Computed values

O on N's site next to a vacancy of B in h-BN [P63/mmc] (at the measured lattice, charge 0, spin 1, about C2v symmetry, nucleus: N with 3 B at 1.44 to 1.45 Å, 2.37 Å from the atom with the most spin, mean of 2 alike) was studied in DD-PBE0 on HSE06 geometries, where its ¹⁴N Fermi contact hyperfine constant equals 6.92 MHz, its nitrogen-14 anisotropic hyperfine parameter (A∥ − a)/2 equals 1.40 MHz, its ¹⁴N quadrupole coupling constant e²qQ/h equals -0.33 MHz and its Voronoi spin population of the atom equals 0.042 electrons. Within HSE06 hybrid DFT, Hf on Si's site next to Mg on Si's site in beta-Si3N4 [P63/m] (charge -1, spin 1/2, about Cs symmetry, nucleus: N with 3 Si at 1.75 to 1.77 Å, 2.86 Å from the atom with the most spin, mean of 2 alike) is found to have a ¹⁴N Fermi contact hyperfine constant of 6.79 MHz, a nitrogen-14 anisotropic hyperfine parameter (A∥ − a)/2 of 4.52 MHz, a ¹⁴N quadrupole coupling constant e²qQ/h of -1.43 MHz, an EFG asymmetry (V<sub>xx</sub> − V<sub>yy</sub>)/V<sub>zz</sub> of 0.19, a Voronoi spin population of the atom of 0.078 electrons and a PAW-sphere s spin population of the atom of 0.003 electrons. Lithium replacing aluminum neighboring zinc replacing aluminum in AlN (charge -1, spin 1, about Cs symmetry, nucleus: N with 3 Al at 1.90 to 1.91 Å and 1 Li at 2.23 Å, with the most spin) was studied in r2SCAN on HSE06 geometries (remark: in a test radical the isotropic part was over 25% off the all-electron value), where its ¹⁴N Fermi contact hyperfine constant equals 20.5 MHz and its nitrogen-14 anisotropic hyperfine parameter (A∥ − a)/2 equals 16.8 MHz. Potassium replacing gallium in GaN (charge 0, spin 1, about Cs symmetry, nucleus: N with 3 Ga at 1.94 to 1.96 Å and 1 K at 2.35 Å, with the most spin, mean of 2 alike) was studied in PBEsol on HSE06 geometries, where its ¹⁴N Fermi contact hyperfine constant equals 9.22 MHz, its nitrogen-14 anisotropic hyperfine parameter (A∥ − a)/2 equals 14.1 MHz, its ¹⁴N quadrupole coupling constant e²qQ/h equals 1.89 MHz and its Voronoi spin population of the atom equals 0.600 electrons. Within PBEsol on HSE06 geometries, nitrogen replacing oxygen neighboring zinc replacing gallium in monoclinic Ga<sub>2</sub>O<sub>3</sub> (charge +2, spin 1, on the Ga site with 4 O at a mean 1.84 Å and the O site with 3 Ga at a mean 1.91 Å, about C1 symmetry, nucleus: N with 1 O at 1.27 Å and 1 Zn at 2.20 Å, part of the defect and with the most spin) (remark: the ground state is unsure) is found to have a ¹⁴N Fermi contact hyperfine constant of 15.5 MHz, a nitrogen-14 anisotropic hyperfine parameter (A∥ − a)/2 of -16.8 MHz, a ¹⁴N quadrupole coupling constant e²qQ/h of 2.23 MHz and a Voronoi spin population of the atom of 1.205 electrons. Within PBEsol on HSE06 geometries, nitrogen replacing oxygen neighboring nitrogen replacing oxygen in zircon-type HfSiO<sub>4</sub> (charge -1, spin 1/2, about C1 symmetry, nucleus: N with 1 Si at 1.70 Å and 2 Hf at 2.14 to 2.24 Å, part of the defect and with the most spin) (remark: this charge is never the stable one) is found to have a ¹⁴N Fermi contact hyperfine constant of 14.7 MHz, a nitrogen-14 anisotropic hyperfine parameter (A∥ − a)/2 of 27.8 MHz, a ¹⁴N quadrupole coupling constant e²qQ/h of 4.34 MHz and a Voronoi spin population of the atom of 0.614 electrons. Lanthanum replacing zirconium neighboring nitrogen replacing oxygen in m-ZrO<sub>2</sub> (charge -1, spin 1/2, on the O site with 4 Zr at a mean 2.21 Å, about C1 symmetry, nucleus: N with 3 Zr at 2.19 to 2.28 Å and 1 La at 2.44 Å, part of the defect and with the most spin) was studied in r2SCAN on HSE06 geometries (remark: this charge is never the stable one; in a test radical the isotropic part was over 25% off the all-electron value), where its ¹⁴N Fermi contact hyperfine constant equals 41.0 MHz and its nitrogen-14 anisotropic hyperfine parameter (A∥ − a)/2 equals 36.3 MHz. Nitrogen replacing oxygen neighboring nitrogen replacing oxygen in ordered Hf<sub>0.5</sub>Zr<sub>0.5</sub>O<sub>2</sub> [Pc] (polar orthorhombic phase, Hf and Zr in alternate (001) planes, charge +3, spin 1/2, on the O site with 2 Hf and 1 Zr at a mean 2.11 Å and the O site with 2 Hf and 2 Zr at a mean 2.19 Å, about C1 symmetry, nucleus: N with 1 N at 1.17 Å, 1 Hf at 2.21 Å and 1 Zr at 2.26 Å, part of the defect, 1.17 Å from the atom with the most spin) was studied in HSE06 hybrid DFT, where its ¹⁴N Fermi contact hyperfine constant equals -0.26 MHz, its nitrogen-14 anisotropic hyperfine parameter (A∥ − a)/2 equals 18.7 MHz, its ¹⁴N quadrupole coupling constant e²qQ/h equals 4.66 MHz, its EFG asymmetry (V<sub>xx</sub> − V<sub>yy</sub>)/V<sub>zz</sub> equals 0.01, its Voronoi spin population of the atom equals 0.312 electrons and its PAW-sphere s spin population of the atom equals 0.003 electrons.